First-principles data

crystal & symmetry & observed & method & formation energy [eV/atom] \\
\hline
TiMgBi2O6 & P2_1/c & - & r2SCAN meta-GGA & -2.23 \\
TiNb2MoC4 & P3m1 & - & r2SCAN meta-GGA & -0.59 \\
NiLa2Ge3 & Fmmm & - & r2SCAN meta-GGA & -0.87 \\
RbCsS & Pnma & - & r2SCAN+rVV10 & -1.27 \\
AgNa2I4 & C2/m & - & r2SCAN meta-GGA & -0.90 \\
MnCuCa2O5 & Pmmm & - & r2SCAN+U & -2.27 \\
Ca2LiH4 & I4/mmm & - & r2SCAN meta-GGA & -0.47 \\
Zr2SnS6 & P-31m & - & r2SCAN+rVV10 & -1.31 \\
Fe2Rb4O3 & C2/m & - & r2SCAN meta-GGA & -1.10 \\
P4S4 & P21 & P4S4 (phase not stated): formation enthalpy -170.5 kJ/mol (298 K) & r2SCAN+D4 & -0.13 \\
Pt3NiS4 & P4_2/m & - & r2SCAN meta-GGA & -0.51 \\
EuHgPb & P63mc & - & r2SCAN+rVV10 & -0.60 \\
Gd6SiS7 & R3 & - & r2SCAN meta-GGA & -2.09 \\
KIF4 & I4/mcm & - & r2SCAN+rVV10 & -2.08 \\
monoclinic YNa3Cl6 & P2_1/c & - & r2SCAN+rVV10 & -2.37 \\
MgZn2P2 & P42/nmc & - & HSEsol & -0.43 \\
V2O4H & P2_1 & - & r2SCAN+U+rVV10 & -2.21 \\
In2ZnTe4 & I-4 & - & rev-vdW-DF2 & -0.33 \\
TiMnK2S4 & C2 & - & GGA-PBE & -1.19 \\
Pt3Lu4Ca3 & P6_3mc & - & GGA-PBE & -0.76 \\
Rb2CoPdF6 & C2/m & - & r2SCAN+U & -2.36 \\
IrMg & Pm-3m & - & GGA-PBE & -0.24 \\
MnLuRbTe3 & Cmcm & - & r2SCAN+rVV10 & -1.25 \\
Rh3CeB2 & P6/mmm & - & GGA-PBE & -0.69 \\
TaFePb2O6 & P4/mmm & - & r2SCAN+U & -2.11 \\
Al5Os4 & I4/mmm & - & r2SCAN meta-GGA & -0.23 \\
EuRe2 & P63/mmc & - & r2SCAN meta-GGA & 0.20 \\
Cr2CaS4 & Fd-3m & - & r2SCAN meta-GGA & -1.33 \\
In4IrSrLi & P4/mmm & - & r2SCAN meta-GGA & -0.34 \\
FeMnAc2O6 & P-1 & - & HSE06 hybrid DFT & -2.74 \\
RhNi3La2 & R-3m & - & GGA-PBE & -0.43 \\
Y2La3Sb3As & P6_3/mcm & - & r2SCAN meta-GGA & -1.33 \\